A Hf-for-La substitution (site 1 of 2) in MgLa3In12 (space group P4/mmm) (1 out of 6) was studied in SG4, where its density of electronic states g(E) within roughly 0.4 eV on either side of the Fermi level equals 0.478 states/eV per atom.

Within DFT (r2SCAN), a vanadium-for-Co substitution in Heusler MnCo2Sn (1 out of 16) (remark: doubtful) is found to have a density of electronic states g(E) within roughly 0.4 eV on either side of the Fermi level of 0.547 states/eV per atom, a spin polarisation near the Fermi level of -6.34 %, a total spin moment per cell of 37.88 Bohr magnetons and a largest local magnetic moment (spin contribution) of 3.510 Bohr magnetons.

Within DFT (PBEsol), neutral antisite Al on the Co sublattice in Ti2Mn2Co2GaAl (space group P-4m2) (simulation box of 32 atoms) is found to have a density of electronic states g(E) within roughly 0.4 eV on either side of the Fermi level of 0.969 states/eV per atom, a spin polarisation near the Fermi level of -46.87 %, a total spin moment per cell of 5.706 Bohr magnetons and a largest local magnetic moment (spin contribution) of 1.143 Bohr magnetons.

A neutral Mg vacancy in MgZr3 (space group Pmmn) (simulation box of 32 atoms) was studied in DFT (PBEsol), where its density of electronic states g(E) within roughly 0.4 eV on either side of the Fermi level equals 1.137 states/eV per atom.

Within DFT (r2SCAN), Pt9Sn2Bi (space group P4/mmm) is found to have a density of electronic states g(E) within roughly 0.4 eV on either side of the Fermi level of 0.461 states/eV per atom.

Within DFT (PBEsol), CaFe2Si2 (space group I4/mmm) is found to have a density of electronic states g(E) within roughly 0.4 eV on either side of the Fermi level of 0.879 states/eV per atom, a spin polarisation near the Fermi level of -38.95 % and a largest local magnetic moment (spin contribution) of 0.743 Bohr magnetons.

Within r2SCAN-L, NbMoS3Se (space group P1) is found to have a density of electronic states g(E) within roughly 0.4 eV on either side of the Fermi level of 0.501 states/eV per atom.

A neutral Si vacancy (site 2 of 3) in Ca2Rh3AlSi4 (space group P-4m2) (30-atom cell) was studied in DFT (PBEsol), where its density of electronic states g(E) within roughly 0.4 eV on either side of the Fermi level equals 0.515 states/eV per atom.

A Zr-for-Ba substitution in Ba2Mg3Ag (space group R-3m) (1 out of 8) was studied in DFT (r2SCAN), where its density of electronic states g(E) within roughly 0.4 eV on either side of the Fermi level equals 0.833 states/eV per atom.

Within DFT-LDA, Hf2NiSi2 (space group P4/mbm) is found to have a density of electronic states g(E) within roughly 0.4 eV on either side of the Fermi level of 0.400 states/eV per atom.

Mg2NiS2O2 (space group Cmmm) was studied in PBEsol+SOC, where its density of electronic states g(E) within roughly 0.4 eV on either side of the Fermi level equals 0.325 states/eV per atom, its largest local magnetic moment (spin contribution) equals 0.548 Bohr magnetons and its maximum absolute local orbital moment equals 0.067 Bohr magnetons.

A neutral Cu vacancy in CuTiZrS4 (space group Imma) (simulation box of 28 atoms) was studied in GFN1-xTB (tight binding), where its density of electronic states g(E) within roughly 0.4 eV on either side of the Fermi level equals 1.293 states/eV per atom.

Neutral antisite Ge on the Ag sublattice in BaMg2AgGe (space group I4mm) (simulation box of 25 atoms) was studied in DFT (PBEsol), where its density of electronic states g(E) within roughly 0.4 eV on either side of the Fermi level equals 0.393 states/eV per atom.

Within DFT (PBEsol), an As-for-Cu substitution in LaCuO3 (space group R-3c) (1 out of 8) is found to have a density of electronic states g(E) within roughly 0.4 eV on either side of the Fermi level of 0.280 states/eV per atom.

AgSnBi (space group F-43m) was studied in BLYP, where its density of electronic states g(E) within roughly 0.4 eV on either side of the Fermi level equals 0.470 states/eV per atom.

Within vdW-DF-cx, a P-for-As substitution in Ca2ZnNAs (space group P4/mmm) (P doping level: 25%) is found to have a density of electronic states g(E) within roughly 0.4 eV on either side of the Fermi level of 0.111 states/eV per atom.